r2SCAN meta-GGA run on TlNpTaO6 [Imma] finished: volume = 17.2 Å³/atom
r2SCAN meta-GGA run on Rh8Sn [I4/mmm] finished: volume = 14.4 Å³/atom
r2SCAN meta-GGA run on Lu2Zr2O7 [C2/m] finished: volume = 15.8 Å³/atom
r2SCAN meta-GGA run on HfNiPdZn [F-43m] finished: volume = 14.9 Å³/atom
r2SCAN+rVV10 run on C8H16MnN6O8 [P21/c] finished: volume = 9.7 Å³/atom
r2SCAN meta-GGA run on Sr2Pd4AuSb3 [P-4m2] finished: volume = 22.8 Å³/atom
r2SCAN+rVV10 run on Pd2Te3 [R-3m] finished: volume = 23.6 Å³/atom
r2SCAN meta-GGA run on ScHfAg6 [Pmm2] finished: volume = 18.0 Å³/atom
r2SCAN meta-GGA run on La6PuO12 [R-3] finished: volume = 16.6 Å³/atom
r2SCAN meta-GGA run on MgGaSn [I4mm] finished: volume = 21.7 Å³/atom
r2SCAN meta-GGA run on Ni15GaSi4 [P4/mmm] finished: volume = 10.5 Å³/atom
r2SCAN meta-GGA run on Ba3Au4Si4 [C2/m] finished: volume = 24.4 Å³/atom
r2SCAN+U run on KNpVBr6 [P-31c] finished: volume = 35.6 Å³/atom
r2SCAN meta-GGA run on V2B [I4/mcm] finished: volume = 10.4 Å³/atom
r2SCAN meta-GGA run on Ti2Ni2Sn [P4_2/mnm] finished: volume = 14.7 Å³/atom
r2SCAN meta-GGA run on Y2Rh4PtB4 [Fmmm] finished: volume = 13.7 Å³/atom